optB86b-vdW on r2SCAN geometries gives dissolved Hf in Zr (P63/mmc) (remark: the same calculation in r2SCAN missed its lab check on differences between solutes) an equilibrium activation enthalpy of vacancy-assisted diffusion, with its most stable site as the zero of energy of 2.91 eV.
optB86b-vdW on r2SCAN geometries predicts that dissolved Rh in W (Pm-3n) (remark: the same calculation in r2SCAN missed its lab check on differences between solutes) has an equilibrium activation enthalpy of vacancy-assisted diffusion, with its most stable site as the zero of energy of 6.48 eV.
optB86b-vdW on r2SCAN geometries gives Ti impurity in gold (Au) (No. 225) (remark: the same calculation in r2SCAN missed its lab check on differences between solutes; a moment differs between the k-meshes; this route is in doubt) an equilibrium activation enthalpy of vacancy-assisted diffusion, with its most stable site as the zero of energy of 1.81 eV.
r²SCAN predicts that Ni impurity in osmium (Os) (No. 194) (remark: this method missed its lab check on differences between solutes) has an equilibrium activation enthalpy of vacancy-assisted diffusion, with its most stable site as the zero of energy of 5.87 eV.